DFT results

Formula, System, Method, Remark, Shortest Hf-O bond length between adsorbate and surface [Å]
HfCp(NMe2)3 adsorbed on bare RuO2(110), "non-dissociative adsorption, θ = 0.85 nm⁻²", vdW-DF2, "at best metastable, as a reacted form is lower in r2SCAN+rVV10", 2.17